DFT results

an isolated pair of neutral Nb and La atoms (lowest electronic state found, relative to the separate atoms) was studied in scalar-relativistic LDA (remark: not checked against measurements), where its interaction energy (0.35 Å apart) equals 8680.1 eV, its interaction energy (0.4 Å apart) equals 5964.9 eV, its interaction energy (0.45 Å apart) equals 4285.5 eV, its interaction energy (0.5 Å apart) equals 3169.8 eV, its interaction energy (0.6 Å apart) equals 1799.3 eV and its interaction energy (0.7 Å apart) equals 1035.3 eV.

Within scalar-relativistic CCSD(T), the H + C system (two neutral atoms in free space) (lowest-lying state found, measured from the free-atom dissociation limit) (remark: not checked against measurements) is found to have an interaction energy (0.25 Å apart) of 128.9 eV, an interaction energy (0.3 Å apart) of 89.74 eV, an interaction energy (0.35 Å apart) of 63.22 eV, an interaction energy (0.4 Å apart) of 44.62 eV, an interaction energy (0.45 Å apart) of 31.32 eV and an interaction energy (0.5 Å apart) of 21.68 eV.